DFT results

aqueous [Cu(C2O4)(H2O)]⁻, T-shaped, singlet, ligand bound by 2 carboxyl O; ligand, in any protonation state: oxalate by B3LYP-D4/C-PCM with 12 explicit outer waters -> mean Cu–O_carboxyl distance 2.114 angstrom, mean Cu–O(water) bond distance 1.930 angstrom, total number of HBs donated to the outer solvating waters 2, count of accepted hydrogen bonds from outer-sphere water 7
aqueous [Cu(C6H4NO2)(H2O)4]⁺ ion, octahedral, doublet, ligand bound by 1 carboxyl O and 1 ring N; ligand, in any protonation state: picolinate by B3LYP-D4/C-PCM with 12 explicit outer waters -> mean Cu–O_carboxyl distance 2.002 angstrom, average Cu–N bond distance to the ligand ring 2.010 angstrom, mean Cu–O(water) bond distance 2.236 angstrom, total number of HBs donated to the outer solvating waters 8, count of accepted hydrogen bonds from outer-sphere water 4